{"compound": "triclinic Hf3ZrO8", "space_group": "P1", "system": "-1.5% equibiaxial strain in (001)", "method": "r²SCAN", "cell length a [Å]": 4.949, "b-axis length [Å]": 4.978, "cell parameter along the c axis [Å]": 5.291, "crystal density [g/cc]": 9.613, "average nearest-neighbor distance ⟨dNN⟩ [Å]": 2.044, "shortest Hf–X distance (X in the first shell) [Å]": 2.008}
{"compound": "monoclinic ZrPtS2Se2", "space_group": "C2/m", "method": "PBE+D3(BJ)", "volume [Å^3/atom]": 20.9}
{"compound": "hexagonal MgCd2S3", "space_group": "P63mc", "system": "+1% equibiaxial strain in (10-10)", "method": "LDA", "volume [Å^3/atom]": 24.0}
{"compound": "cubic SrPbZrTiO6", "space_group": "F-43m", "method": "PET-OMat-S (machine-learned potential)", "remark": "without LO-TO splitting", "highest-frequency Γ mode without LO–TO splitting [cm^-1]": 805}